r2SCAN+rVV10 gives the Oᵢ⁰ defect in Ti₂CSb (#166) (28-atom simulation cell) a N(E) within ~0.4 eV of EF of 0.663 states/eV per atom.

r2SCAN+rVV10 gives a neutral Mg-on-Sc antisite (next to 12 Fe, 1 Mg and 3 Sc) in MgSc3Fe8 (R3m) (36-atom cell) a N(E) within ~0.4 eV of EF of 0.789 states/eV per atom, a spin polarization near EF of -52.95 %, a total spin moment ms of the cell of 49.03 Bohr magnetons and a largest local spin magnetic moment μ_spin of 2.635 Bohr magnetons.

HSE06 hybrid DFT predicts that Sb substituting for Si (next to 3 Fe, 1 Si and 5 Ti) in FeTi2Si2 (C2/m) (1 in 12) (remark: doubtful: the average over energy may be far from the value at the Fermi level itself, and can even change the other way) has a N(E) within ~0.4 eV of EF of 0.376 states/eV per atom.

MS1 gives the Au_{Si} defect in Mn5Si3-type Y₅Si₃ (substitution level 1/12) a N(E) within ~0.4 eV of EF of 0.622 states/eV per atom.

DFT (PBEsol) gives the Zn_{Ni} defect in MgNi₂In₄ (#166) (substitution level 1/8) a N(E) within ~0.4 eV of EF of 0.450 states/eV per atom.

r2SCAN meta-GGA gives a neutral Nb-on-Al antisite (site 3 of 5) in Nb2MoAl9 (C2/m) (36-atom cell) a N(E) within ~0.4 eV of EF of 0.326 states/eV per atom, a spin polarization near EF of 5.90 %, a total spin moment ms of the cell of 1.55 Bohr magnetons and a largest local spin magnetic moment μ_spin of 0.503 Bohr magnetons.

DFT (PBEsol) gives TaV₅C₆ (#12) a N(E) within ~0.4 eV of EF of 0.532 states/eV per atom, a Hill shear modulus of 220.8 GPa, a Hill Young's modulus EH of 540.2 GPa, a νH of 0.223, an isotropic aggregate VP of 8.983 km/s and an isotropic aggregate VS of 5.362 km/s.

HSE12s gives FeCoNiAl (F-43m) a N(E) within ~0.4 eV of EF of 0.105 states/eV per atom, a spin polarization near EF of 90.88 % and a largest local spin magnetic moment μ_spin of 3.653 Bohr magnetons.